Simulation summary

The reaction Si-N + HBr → Si-Br + H-N of one molecule with one Si-N bond in hydrogenated amorphous silicon carbonitride (SiCN:H) with 39% H (modelled as Si36N22C28H54) (at one 1.77 Å bond picked for a low transition state, with the attacked Si bonded to 1 H, 1 N and 2 C, and the leaving N to 1 H and 2 Si at angles of 114° and 121° to the bond) was studied in r²SCAN on r²SCAN+rVV10 geometries (remark: not checked against measurements; the glass is a bond-switching model), where its insertion energy of the intact molecule from the gas phase to a site beside the bond in the empty glass equals -0.17 eV. The reaction Si-O + HCl → Si-Cl + H-O of one molecule with one Si-O bond in organosilicate glass (SiCOH) with CH3/Si = 2/3 (Si27C18O45H54 model) (a single typical 1.62 Å bond between the attacked Si (bound to 3 O, 1 C) and the leaving O (bound to 2 Si, bond angle 150°)) was studied in PBE0-D3(BJ) on r²SCAN+rVV10 geometries (remark: not checked against measurements; the glass is a bond-switching model), where its insertion energy of the intact molecule from the gas phase to a site beside the bond in the empty glass equals -0.38 eV.